r2SCAN molecular dynamics predicts that the recoil ejection of SiHCl from the surface of pristine Si(100) in the p(2×2) buckled-dimer reconstruction after an uptake of 5.1 HCl nm⁻² (kick along the outward normal to the group SiHCl as a whole, which has 2 Si-Si bonds to the surface and whose Si lies 1.93 Å below the highest atom, 1.18 nm² cell at 0 K, one trajectory after a recoil of 6.046 eV) has a magnetic moment within the SiHCl's atomic spheres (at 13.68 fs) of 0.00 μB, a magnetic moment within the SiHCl's atomic spheres (at 26.87 fs) of 0.00 μB, a magnetic moment within the SiHCl's atomic spheres (at 44.47 fs) of 0.00 μB, a magnetic moment within the SiHCl's atomic spheres (at 75.27 fs) of 0.04 μB, a magnetic moment within the SiHCl's atomic spheres (at 138.68 fs) of 0.00 μB and a magnetic moment within the SiHCl's atomic spheres (at 217.17 fs) of 0.00 μB.